At the r²SCAN level, CdZrF6 [No. 148] shows a formation energy of -3.44 eV per atom.